Computed values

| Formula | Case | Functional | Remark | Result |
|---|---|---|---|---|
| reaction Mo((CH3)3CN)(NH3)* → Mo((CH3)3CN)(NH2)* + H* on Mo/N-terminated β-Mo2N(001) | - | rev-vdW-DF2 | the program warned about an electronic state | N-H bond length in the transition state (breaking bond) 1.28 Å; modulus of the imaginary harmonic frequency of the transition structure on a rigid slab 1021 cm^-1; net QTAIM charge on the adsorbate in the transition state -0.47 e; zero-point energy correction to the forward activation energy -0.17 eV |
| the reaction NH3* + O* → NH2* + OH* on Ru(10-15) precovered with 8.9 O per nm² | 1.35 nm² cell | rev-vdW-DF2 | the layer rearranges into a higher form than its reference, and a lower one may exist; the search may have missed a lower arrangement of the layer | N-H bond length in the transition state (breaking bond) 1.90 Å; H-O bond length in the transition state (forming bond) 1.01 Å; modulus of the imaginary harmonic frequency of the transition structure on a rigid slab 108 cm^-1; net QTAIM charge on the adsorbate in the transition state -0.71 e; zero-point energy correction to the forward activation energy -0.11 eV |
| elementary step CH2NH* → CH2N* + H* on the Si-terminated (011) surface of MnP-type RhSi (axes b < a < c) | - | rev-vdW-DF2 | - | N-H bond length in the transition state (breaking bond) 1.44 Å; modulus of the imaginary harmonic frequency of the transition structure on a rigid slab 1128 cm^-1; net QTAIM charge on the adsorbate in the transition state -0.50 e; zero-point energy correction to the forward activation energy -0.22 eV |
| reaction Ti(N(CH3)2)(NH2)(Cp)* → Ti(N(CH3)2)Cp(NH)* + H* on N/Ti-terminated TiN(100) | - | rev-vdW-DF2 | - | N-H bond length in the transition state (breaking bond) 1.38 Å; modulus of the imaginary harmonic frequency of the transition structure on a rigid slab 1418 cm^-1; net QTAIM charge on the adsorbate in the transition state -0.07 e; zero-point energy correction to the forward activation energy -0.15 eV |
| reaction Ta(N(CH3)2)2(NH3)* → Ta(N(CH3)2)2(NH2)* + H* on N-terminated ε-TaN(10-11) | - | rev-vdW-DF2 | - | N-H bond length in the transition state (breaking bond) 1.49 Å; modulus of the imaginary harmonic frequency of the transition structure on a rigid slab 954 cm^-1; net QTAIM charge on the adsorbate in the transition state 0.12 e; zero-point energy correction to the forward activation energy -0.16 eV |
| the reaction NH3* + I* → NH2* + HI* on Si-terminated TaSi2(10-12) | - | rev-vdW-DF2 | - | N-H bond length in the transition state (breaking bond) 1.64 Å; H-I bond length in the transition state (forming bond) 1.77 Å; modulus of the imaginary harmonic frequency of the transition structure on a rigid slab 504 cm^-1; net QTAIM charge on the adsorbate in the transition state -0.65 e; zero-point energy correction to the forward activation energy -0.21 eV |
| NH3(a) → NH2(a) + H(a) on the (110) face of CsCl-prototype RuSi terminated by both Ru and Si | - | rev-vdW-DF2 | - | N-H bond length in the transition state (breaking bond) 1.50 Å; modulus of the imaginary harmonic frequency of the transition structure on a rigid slab 1157 cm^-1; net QTAIM charge on the adsorbate in the transition state -0.45 e; zero-point energy correction to the forward activation energy -0.23 eV |
| Ir(111) surface reaction between an adsorbed hfac ligand and NH3* that produces H(hfac)* and NH2* | Hhfac: hexafluoroacetylacetone (enol), hfac: hexafluoroacetylacetonate | rev-vdW-DF2 | - | N-H bond length in the transition state (breaking bond) 2.14 Å; O-H bond length in the transition state (forming bond) 1.01 Å; modulus of the imaginary harmonic frequency of the transition structure on a rigid slab 145 cm^-1; net QTAIM charge on the adsorbate in the transition state -0.95 e; zero-point energy correction to the forward activation energy -0.07 eV |
| dissociation of adsorbed (CH3)2NNH2 into adsorbed CH3N(CH3)NH and H on the Hf/N-terminated HfN(100) surface | - | rev-vdW-DF2 | the program warned about an electronic state; the barrier may be too low, as DFT didn't follow the whole path | N-H bond length in the transition state (breaking bond) 1.39 Å; modulus of the imaginary harmonic frequency of the transition structure on a rigid slab 942 cm^-1; net QTAIM charge on the adsorbate in the transition state -0.23 e; zero-point energy correction to the forward activation energy -0.16 eV |
| elementary step NH3* → NH2* + H* on CH2CHCH2-covered Rh(111) with 2.0 preadsorbed CH2CHCH2 per nm² | supercell area of 1.01 nm² | rev-vdW-DF2 | - | N-H bond length in the transition state (breaking bond) 1.66 Å; modulus of the imaginary harmonic frequency of the transition structure on a rigid slab 840 cm^-1; net QTAIM charge on the adsorbate in the transition state -0.20 e; zero-point energy correction to the forward activation energy -0.27 eV |
| NH3* -> NH2* + H* on δ-Ni2Si(100) with Ni termination, in the b < a < c setting | - | rev-vdW-DF2 | - | N-H bond length in the transition state (breaking bond) 1.40 Å; modulus of the imaginary harmonic frequency of the transition structure on a rigid slab 1063 cm^-1; net QTAIM charge on the adsorbate in the transition state -0.28 e; zero-point energy correction to the forward activation energy -0.16 eV |
| the reaction NH* → H* + N* on Cu(111) | - | rev-vdW-DF2 | - | N-H bond length in the transition state (breaking bond) 1.69 Å; modulus of the imaginary harmonic frequency of the transition structure on a rigid slab 1009 cm^-1; net QTAIM charge on the adsorbate in the transition state -0.88 e; zero-point energy correction to the forward activation energy -0.18 eV |
| (CH3)3CNH2* → (CH3)3CNH* + H* on the Mo/Si-terminated (110) surface of tetragonal MoSi2 | - | rev-vdW-DF2 | - | N-H bond length in the transition state (breaking bond) 1.50 Å; modulus of the imaginary harmonic frequency of the transition structure on a rigid slab 1251 cm^-1; net QTAIM charge on the adsorbate in the transition state -0.55 e; zero-point energy correction to the forward activation energy -0.24 eV |
| cleavage of adsorbed CH2NH into adsorbed CH2N and one H adatom on the Si-terminated (021) face of TiSi2 in the C49 structure (lattice constants ordered a < c < b) | - | rev-vdW-DF2 | - | N-H bond length in the transition state (breaking bond) 1.35 Å; modulus of the imaginary harmonic frequency of the transition structure on a rigid slab 1266 cm^-1; net QTAIM charge on the adsorbate in the transition state -1.43 e; zero-point energy correction to the forward activation energy -0.18 eV |
| dissociation of adsorbed CNH into adsorbed CN and H on the Ni/Si-terminated NiSi(111) surface | - | rev-vdW-DF2 | - | N-H bond length in the transition state (breaking bond) 1.47 Å; modulus of the imaginary harmonic frequency of the transition structure on a rigid slab 1149 cm^-1; net QTAIM charge on the adsorbate in the transition state -1.65 e; zero-point energy correction to the forward activation energy -0.17 eV |
| the reaction CHNH* → HCN* + H* on Co(0001) | - | rev-vdW-DF2 | - | N-H bond length in the transition state (breaking bond) 1.26 Å; modulus of the imaginary harmonic frequency of the transition structure on a rigid slab 1070 cm^-1; net QTAIM charge on the adsorbate in the transition state -0.76 e; zero-point energy correction to the forward activation energy -0.21 eV |
| bond scission N2H4(a) → NH2NH(a) + H(a) on Mo(110) with an ethylbenzene adlayer of 1.1 molecules/nm² | 1.75 nm² cell, PhEt: ethylbenzene | rev-vdW-DF2 | - | N-H bond length in the transition state (breaking bond) 1.30 Å; modulus of the imaginary harmonic frequency of the transition structure on a rigid slab 1206 cm^-1; net QTAIM charge on the adsorbate in the transition state -0.34 e; zero-point energy correction to the forward activation energy -0.17 eV |
| surface reaction NH3(ads) + I(ads) → NH2(ads) + HI(ads) on Al/Rh-terminated RhAl(110) | - | rev-vdW-DF2 | - | N-H bond length in the transition state (breaking bond) 2.04 Å; H-I bond length in the transition state (forming bond) 1.69 Å; modulus of the imaginary harmonic frequency of the transition structure on a rigid slab 95 cm^-1; net QTAIM charge on the adsorbate in the transition state -0.51 e; zero-point energy correction to the forward activation energy -0.18 eV |
| the reaction CH3NH2* → CH3NH* + H* on Co/Si-terminated CoSi2(110) | - | rev-vdW-DF2 | - | N-H bond length in the transition state (breaking bond) 1.35 Å; modulus of the imaginary harmonic frequency of the transition structure on a rigid slab 1165 cm^-1; net QTAIM charge on the adsorbate in the transition state -0.37 e; zero-point energy correction to the forward activation energy -0.20 eV |
| dissociation of adsorbed CH3C(CH)NH2 into adsorbed CH3C(CH)NH and H on the Al/Ni-terminated NiAl(110) surface | - | rev-vdW-DF2 | - | N-H bond length in the transition state (breaking bond) 1.37 Å; modulus of the imaginary harmonic frequency of the transition structure on a rigid slab 1052 cm^-1; net QTAIM charge on the adsorbate in the transition state -0.95 e; zero-point energy correction to the forward activation energy -0.19 eV |
| NH3* + Cl* -> NH2* + HCl* step on the Si-terminated NiSi2(111) slab | - | rev-vdW-DF2 | - | N-H bond length in the transition state (breaking bond) 2.76 Å; H-Cl bond length in the transition state (forming bond) 1.31 Å; modulus of the imaginary harmonic frequency of the transition structure on a rigid slab 221 cm^-1; net QTAIM charge on the adsorbate in the transition state -0.77 e; zero-point energy correction to the forward activation energy -0.20 eV |
| dissociation of adsorbed CH2CNHC into adsorbed CH2CNC and H on the Co/Si-terminated CoSi(100) surface | - | rev-vdW-DF2 | - | N-H bond length in the transition state (breaking bond) 1.33 Å; modulus of the imaginary harmonic frequency of the transition structure on a rigid slab 1470 cm^-1; net QTAIM charge on the adsorbate in the transition state -1.08 e; zero-point energy correction to the forward activation energy -0.18 eV |
| CNH(ads) → CN(ads) + H(ads) on Al-terminated θ-phase CuAl2(001) | - | rev-vdW-DF2 | the surface itself rearranges | N-H bond length in the transition state (breaking bond) 1.52 Å; modulus of the imaginary harmonic frequency of the transition structure on a rigid slab 1101 cm^-1; net QTAIM charge on the adsorbate in the transition state -2.06 e; zero-point energy correction to the forward activation energy -0.19 eV |
| the reaction CHNH2* → CHNH* + H* on Si-terminated IrSi(011) (axes b < a < c) | - | rev-vdW-DF2 | - | N-H bond length in the transition state (breaking bond) 1.36 Å; modulus of the imaginary harmonic frequency of the transition structure on a rigid slab 1328 cm^-1; net QTAIM charge on the adsorbate in the transition state -1.08 e; zero-point energy correction to the forward activation energy -0.19 eV |
| NH* + O* → OH* + N* on the mixed aluminum–scandium-terminated (111) surface of Al3Sc | - | rev-vdW-DF2 | - | N-H bond length in the transition state (breaking bond) 1.39 Å; H-O bond length in the transition state (forming bond) 1.19 Å; modulus of the imaginary harmonic frequency of the transition structure on a rigid slab 1159 cm^-1; net QTAIM charge on the adsorbate in the transition state -2.98 e; zero-point energy correction to the forward activation energy -0.12 eV |